DFT results

r²SCAN run on BaPd2PtAs2 (space group I4/mmm) finished: zz component of the Ba electric-field-gradient tensor in its principal axis system = 10.0 ×10²¹ V/m², η of the EFG at Ba = 0.00, magnitude of e²qQ/h at the Ba site = 57.1 MHz, highest ν_NQR(Ba) = 28.6 MHz, zz component of the As electric-field-gradient tensor in its principal axis system = -8.18 ×10²¹ V/m², η of the EFG at As = 0.00